Simulation summary

Pb5SSe2Te2 (space group No. 12), (010) surface, 8.8 Å thick / HSE06 hybrid DFT / electron affinity 3.39 eV
BeCs2O2 (space group No. 12), (010) surface, 5.9 Å thick / HSEsol / electron affinity 0.76 eV
Hg3S2Te (space group No. 9), (010) surface, 6.5 Å thick / DFT (PBEsol) / electron affinity 4.37 eV
AlCaSiN3 (space group No. 4), (100) surface, 9.8 Å thick / HSE06 hybrid DFT / electron affinity 1.07 eV
Zn2Hg3Te5 (space group No. 5), (100) surface, 10.0 Å thick / DFT (PBEsol) / electron affinity 4.02 eV
Mo2Nb2S3Se5 (space group No. 8), ultrathin sheet, 1 layer thick / rVV10 (remark: doubtful) / electron affinity 5.72 eV
CuMgP (space group No. 129), (001) surface, 12.2 Å thick / r2SCAN meta-GGA / electron affinity 2.36 eV
FrLuSe2 (space group R-3m), (11-20) surface, 10.3 Å film / mBEEF / electron affinity 1.97 eV
Al3In2P4Sb (space group No. 160), (11-20) surface, 6.1 Å thick / TASK / electron affinity 4.44 eV
BiRuPb2O6 (space group No. 14), (001) surface, 4.2 Å thick / r2SCAN+rVV10 (remark: not the ground state) / electron affinity 4.26 eV
As2SSe2 (space group No. 166), ultrathin sheet, 1 layer thick / rev-vdW-DF2 / electron affinity 4.73 eV
Zn3MgSe3Te (space group No. 160), (11-20) surface, 10.3 Å thick / HISS+SOC / electron affinity 3.30 eV
TlAsS2 (space group No. 2), ultrathin sheet, 1 layer thick / DFT-LDA / electron affinity 3.84 eV
SrCsSbBr6 (space group No. 149), (11-20) surface, 3.8 Å thick / vdW-DF2 (remark: doubtful: the cells may differ in a second way, such as a distortion that only some of them made, so their differences needn't come from the stated change) / electron affinity 4.35 eV
NiBi2 (space group Pa-3), (110) surface, 4.6 Å film / HSE06 hybrid DFT (remark: doubtful) / electron affinity 4.07 eV
YLi2RbCl6 (space group No. 148), (11-20) surface, 13.0 Å thick / optB86b-vdW / electron affinity 2.68 eV